- dissociative attachment (e + LiF → Li + F⁻, gas phase): PBE0-D3(BJ)//ωB97X-D3(BJ) (remark: not checked against measurements) thermochemical threshold E_th(0 K) 2.39 eV
- GaH(NiPr2) + H⁺ + 2e⁻ channel in the electron ionization of gas-phase GaH2(NiPr2): B2GP-PLYP-D3(BJ)//ωB97X-D3(BJ) (remark: not checked against measurements) thermochemical threshold E_th(0 K) 16.97 eV
- gaseous ZnCl2(PH3)⁻, doublet, in loosely held pieces, anion of: dichloro(phosphine)zinc: ωB97X-D3(BJ) zero-point vibrational energy 0.742 eV, harmonic wavenumber of the lowest-frequency vibration 17 cm^-1, maximum harmonic vibrational wavenumber 2488 cm^-1
- second TS of NH3-promoted hydrolytic Ge–Si bond scission in aqueous Ge(SiH3)(OH)2-SiH3 (a molecular model of SiGe), 3 further explicit waters, etchant at 1 mol/L, associative path; at this point: Ge-Si breaks: ωB97M-V/SMD//B3LYP-D4 (remark: the vibrations don't confirm a saddle) Wiberg index of the scissile Ge–Si bond to the leaving group 0.10, IAO partial charge of the central Ge 1.28 e, intrinsic atomic orbital (IAO) charge of the departing silicon -0.30 e
- gaseous SbHF, name: fluorohydridoantimony: ωB97X-D3(BJ) d(Sb–H) 1.711 angstrom, d(Sb–F) 1.922 angstrom, F–Sb–H valence angle 93 °
- H diffusing outward at the Si-terminated (112) surface of MoSi2 (tetragonal), H coverage 1.2 atoms/nm², from the most stable site at 2.15–4.3 Å depth to the most stable subsurface site up to 2.15 Å deep, tunneling neglected: rev-vdW-DF2 + harmonic transition-state theory (remark: not checked against measurements) log₁₀ k (T = 200 °C, k in s⁻¹) 12.6, log₁₀ k (T = 300 °C, k in s⁻¹) 12.7, log₁₀ k (T = 400 °C, k in s⁻¹) 12.8
- amorphous In-Zn-O with In:Zn = 2:1, O atom (bonded to 2 In and 2 Zn; 3.09 Å from the defect) at an O vacancy holding one H (charge +1; as H on metal; the missing O was bonded to 2 In and 2 Zn; nearest metals In at 2.1 Å, Zn at 2.2 Å, Zn at 2.6 Å, In at 2.6 Å and Zn at 3.3 Å): HSE06 on r²SCAN geometries (remark: such values missed their lab check; a learned potential made the glass) ¹⁷O QCC (C_Q) -2.14 MHz
- gas-phase dissociative electron attachment e⁻ + InCl2(Me-amd) → InCl(Me-amd)⁻ + Cl, Me-amd: N,N'-dimethylacetamidinato: ωB97M-V//ωB97X-D3(BJ) (remark: not checked against measurements) thermochemical threshold E_th(0 K) 1.83 eV
- zinc blende Al0.83Sc0.17N with Lu on 2.08% of the cation sites, stress-free, one quasi-random Al39Sc8LuN48 cell: r²SCAN+rVV10 average effective coordination number of Al 4.0, average bond length l_av of Al 1.903 angstrom, average effective coordination number of Sc 4.0, average bond length l_av of Sc 2.062 angstrom, average effective coordination number of Lu 4.0, average bond length l_av of Lu 2.130 angstrom
- gas-phase dissociation Mg(iPr-amd) → Mg + iPr-amd, iPr-amd: N,N'-diisopropylacetamidinato: B2GP-PLYP-D3(BJ)//ωB97X-D3(BJ) (remark: not checked against measurements) BDE at 0 K 2.68 eV
- the reaction CH3CH(CH3)NC(CH3)NC(CH2)CH2* + O* → CH3C(CH3)NC(CH3)NC(CH2)CH2* + OH* on Cu(111): r²SCAN+rVV10//rev-vdW-DF2 (remark: not checked against measurements) Δ_rE for separately adsorbed species 0.28 eV
- substrate-free ZrO2 film 8 cation layers thick, cut parallel to the (110) plane of the monoclinic P21/c crystal, O → NH substitution, 1 per 39 Å² on each side: one-shot HSE06 on r²SCAN+rVV10 orbitals and geometries (remark: not checked against measurements; sensitive to the arrangement of H; the k-mesh can miss a band edge) ionisation potential averaged over the two faces 6.11 eV, E_vac − E_CBM averaged over both faces 1.16 eV, theoretical E_g (counting any surface states) 4.95 eV
- dissociative ionization of gaseous TaO by electron impact to give Ta + O⁺ + 2 e⁻: ωB97M-V//ωB97X-D3(BJ) (remark: not checked against measurements; includes a large, rough spin-orbit shift; an atom's spin-orbit lowering may be too small) thermochemical threshold E_th(0 K) 21.47 eV
- clean alpha-Al2O3 (0001), ordered monolayer of the carboxylic acid C12H24O2 (R-COOH → RCOO* + H*, R = undecyl, H* on a surface anion): rev-vdW-DF2 (remark: this kind of calculation missed its lab check) grafting density giving the lowest per-molecule energy (of 2.56, 3.41 and 5.11) 3.41 molecules/nm²
- dissociation of adsorbed SiH2Cl into SiH2* and Cl* on Si-terminated CoSi2(111): harmonic transition-state theory on optB88-vdW//rev-vdW-DF2 (remark: the same calculation in rev-vdW-DF2 missed its lab check on barriers) decadic logarithm of the forward rate coefficient in s⁻¹ at 200 °C 9.6, decadic logarithm of the forward rate coefficient in s⁻¹ at 300 °C 10.1, decadic logarithm of the forward rate coefficient in s⁻¹ at 400 °C 10.4, log10 k_b (s⁻¹ per site, unit coverages) at 300 °C 10.8
- tricarbonyl(1,3-cyclohexadiene)ruthenium adsorbed on β-Si3N4(0001) with 6.0 F and 6.0 NH per nm², coverage 0.67 per nm², intact: RPBE-D3//r²SCAN+rVV10 (remark: not checked against measurements) adsorption energy (negative if bound) -0.57 eV